DFT results

cubic CrN, N-site F (FN), 1 in 16 by PBEsol (remark: not the ground state) => DOS within ~0.4 eV of EF 0.831 states/eV per atom, spin polarization around the Fermi energy 44.49 %
Co3CuNi4 (P2/m) by HSE06 => DOS within ~0.4 eV of EF 0.307 states/eV per atom, spin polarization around the Fermi energy -30.72 %, largest local magnetic moment (spin contribution) 2.150 μB
Hf2 N4 Nb1 Zr1 (P-6m2) by LDA => DOS within ~0.4 eV of EF 0.347 states/eV per atom
Ge3 Hf3 Zr2 (P63/mcm) by PBEsol => DOS within ~0.4 eV of EF 0.506 states/eV per atom
Hf1 Nb1 O4 (P-421m), O-site N (NO) (next to 2 Hf and 1 Nb), 1 in 16 by PBEsol => DOS within ~0.4 eV of EF 0.483 states/eV per atom
Ba3 Si4 Zn4 (C2/m) by HSE06 => DOS within ~0.4 eV of EF 0.224 states/eV per atom
In3 Ni1 Rh2 Y3 (P31m) by HSE12 => DOS within ~0.4 eV of EF 0.469 states/eV per atom
Ca1 Ge2 Rh2 Sr1 (P4mm) by LDA => DOS within ~0.4 eV of EF 0.593 states/eV per atom
YNiP (P63/mmc), Co substituting for Ni, 1 in 12 by LDA => DOS within ~0.4 eV of EF 0.526 states/eV per atom
MnCo2Sn (Fm-3m), Bi substituting for Co, 1 in 16 by PBEsol => DOS within ~0.4 eV of EF 0.483 states/eV per atom, spin polarization around the Fermi energy 15.42 %, net μ_spin per cell 41.54 μB, largest local magnetic moment (spin contribution) 3.279 μB
Ge1 V1 Zr1 (I4/mmm), vanadium-site Hf (Hf_{V}), 1 in 10 by r2SCAN => DOS within ~0.4 eV of EF 0.580 states/eV per atom
Hf1 Ni1 P2 (P4/nmm), neutral interstitial C (C_{i}), 32-atom cell by HSE06 (remark: doubtful: the average over energy may be far from the value at the Fermi level itself, and can even change the other way) => DOS within ~0.4 eV of EF 0.217 states/eV per atom
Cu4 Si3 Sr2 Zn1 (P-4m2) by PBEsol => DOS within ~0.4 eV of EF 0.421 states/eV per atom
N5 Ta4 (I4/m), N-site P (PN) (4-fold site), 1 in 20 by PBEsol => DOS within ~0.4 eV of EF 0.239 states/eV per atom
Au2 In2 Sb1 Sn1 (P-4m2), Sb-site Bi (BiSb), 1 in 4 by r2SCAN => DOS within ~0.4 eV of EF 0.387 states/eV per atom
Ba2CoAgN (P4/mmm), neutral Ag vacancy, 30-atom cell by HSE06 => DOS within ~0.4 eV of EF 0.427 states/eV per atom